Calculated properties

(010)-oriented Ag1 Al1 S1 Se1 surface (Cc), film 12.5 angstroms in thickness; PET-MAD-S 1.6 (machine-learned potential); surface energy per unit area: 0.45 J/m²
NbMoAs2 (P-6m2), (11-20) surface, 4.8 Å film; PBEsol; surface energy per unit area: 1.21 J/m²